Calculated properties

Within PBEsol, PtZnLa2O6 in R-3, No. 148 is found to have a lowest optical-branch frequency at the BZ center (negative for an imaginary mode) of 40.87 cm⁻¹, an ε∞ (isotropic average) of 6.495, a zero-frequency electronic refractive index (directional average) of 2.549 and a signed birefringence (nε − nω) of -0.088.

Within MACE-MPA-0 (machine-learned potential), V2TaN3 in P4/mmm, No. 123 is found to have a lowest optical-branch frequency at the BZ center (negative for an imaginary mode) of -106.0 cm⁻¹.

Experimentally, unstrained Y2O3 (Ia-3) has an electronic permittivity of 3.72 (square of refractive index) and a refractive index of 1.92 (at 589 nm). A-type yttria in P-3m1, No. 164 (+2.4% equibiaxial strain in (0001)) was studied in PBEsol, where its lowest optical-branch frequency at the BZ center (negative for an imaginary mode) equals 140.1 cm⁻¹, its ε∞ (isotropic average) equals 4.532, its zero-frequency electronic refractive index (directional average) equals 2.129 and its signed birefringence (nε − nω) equals -0.018.

BiN2F5 in Immm, No. 71 (+3.6% [010]/[100] shear strain) was studied in PET-OMAD-S+D3(BJ) (machine-learned potential), where its lowest optical-branch frequency at the BZ center (negative for an imaginary mode) equals 31.57 cm⁻¹.

Zn2CuNb in P4/mmm, No. 123 was studied in HISS, where its lowest optical-branch frequency at the BZ center (negative for an imaginary mode) equals 136.5 cm⁻¹.

Ni2RuY3 in P4/mmm, No. 123 was studied in r2SCAN, where its lowest optical-branch frequency at the BZ center (negative for an imaginary mode) equals 66.53 cm⁻¹.

Within PBEsol, Ir5InAl4 in P4/mmm is found to have a lowest optical-branch frequency at the BZ center (negative for an imaginary mode) of 49.14 cm⁻¹, a phonon contribution to the basal-plane electrical resistivity at room temperature of 6.184 μΩ cm, a phonon-limited resistivity along the c axis at room temperature of 8.412 μΩ cm, a λ of 0.145 and an electronic MFP λe (T = 300 K) of 36.46 nm.

Pb2SrBa3S8 in C2, No. 5 (lattice fixed to that of Ba3SrSn2S8) was studied in r2SCAN, where its lowest optical-branch frequency at the BZ center (negative for an imaginary mode) equals 49.71 cm⁻¹, its ε∞ (isotropic average) equals 5.543 and its zero-frequency electronic refractive index (directional average) equals 2.354.

Ta3Si4 in I4/mmm, No. 139 was studied in PBEsol, where its lowest optical-branch frequency at the BZ center (negative for an imaginary mode) equals 106.9 cm⁻¹, its phonon contribution to the basal-plane electrical resistivity at room temperature equals 11.01 μΩ cm, its phonon-limited resistivity along the c axis at room temperature equals 57.23 μΩ cm, its λ equals 0.354 and its electronic MFP λe (T = 300 K) equals 8.116 nm.

PbNa2K2O4 in C2/m, No. 12 was studied in r2SCAN, where its lowest optical-branch frequency at the BZ center (negative for an imaginary mode) equals 93.59 cm⁻¹.

SnIn2CdN4 in I-42m, No. 121 was studied in PET-OMat-S (machine-learned potential), where its lowest optical-branch frequency at the BZ center (negative for an imaginary mode) equals 105.8 cm⁻¹.

GaK2H5 in P4/mmm, No. 123 (lattice fixed to that of K2AlH5) was studied in r2SCAN, where its lowest optical-branch frequency at the BZ center (negative for an imaginary mode) equals 93.95 cm⁻¹.

Cu2Sb-type MnAlGe in P4/nmm (-2% uniaxial strain along [001]) was studied in SevenNet-0 (machine-learned potential), where its lowest optical-branch frequency at the BZ center (negative for an imaginary mode) equals 86.64 cm⁻¹.

Within optPBE-vdW, velikite (SnHgCu2S4) (-2.4% [100] uniaxial strain) is found to have a lowest optical-branch frequency at the BZ center (negative for an imaginary mode) of 39.63 cm⁻¹.

Within PET-OMat-S (machine-learned potential), MnCo in Cmmm (remark: not the ground state) is found to have a lowest optical-branch frequency at the BZ center (negative for an imaginary mode) of 172.5 cm⁻¹.

As measured, NaH (Fm-3m) has a refractive index of 1.47 (at 589 nm, 298 K). sodium hydride in R3m, No. 160 was studied in PBEsol, where its lowest optical-branch frequency at the BZ center (negative for an imaginary mode) equals 97.24 cm⁻¹, its ε∞ (isotropic average) equals 3.257, its zero-frequency electronic refractive index (directional average) equals 1.805 and its signed birefringence (nε − nω) equals -0.004.

LiSbTe2 in P4mm was studied in PBEsol, where its lowest optical-branch frequency at the BZ center (negative for an imaginary mode) equals 17.31 cm⁻¹.

Within vdW-DF-C09, InAu2Ni in P4/mmm, No. 123 is found to have a lowest optical-branch frequency at the BZ center (negative for an imaginary mode) of 65.41 cm⁻¹.

BiCaPb2Br2Cl in P4/mmm, No. 123 was studied in r2SCAN (remark: doubtful), where its lowest optical-branch frequency at the BZ center (negative for an imaginary mode) equals -25.54 cm⁻¹.

RbBaSrO6I in R3 was studied in PBEsol, where its lowest optical-branch frequency at the BZ center (negative for an imaginary mode) equals 79.68 cm⁻¹, its ε∞ (isotropic average) equals 3.227, its zero-frequency electronic refractive index (directional average) equals 1.796 and its signed birefringence (nε − nω) equals -0.070.

Within PBEsol, HZO in Pc, No. 7 ((001) plane strained biaxially by +1%, remaining dimensions unchanged) is found to have a lowest optical-branch frequency at the BZ center (negative for an imaginary mode) of 119.6 cm⁻¹, an ε∞ (isotropic average) of 5.327 and a zero-frequency electronic refractive index (directional average) of 2.308.

Within PBEsol, CdHg3Se2Te2 in R3m, No. 160 (lattice fixed to that of Hg3ZnSe2Te2) is found to have a lowest optical-branch frequency at the BZ center (negative for an imaginary mode) of 13.53 cm⁻¹.

Pt8Co in I4/mmm, No. 139 (under an applied pressure of 5 GPa) was studied in r2SCAN, where its lowest optical-branch frequency at the BZ center (negative for an imaginary mode) equals 96.84 cm⁻¹.

Within PET-OMat-S (machine-learned potential), YNbN2 in P63/mmc is found to have a lowest optical-branch frequency at the BZ center (negative for an imaginary mode) of 112.5 cm⁻¹.